DFT results

Ga1 Si7 Ti4 in I-4m2; r2SCAN; E_form: -0.55 eV/atom
NdIrSi3 in I4mm; r2SCAN (remark: 4f moments left out); net magnetization: 0.00 Bohr magnetons per atom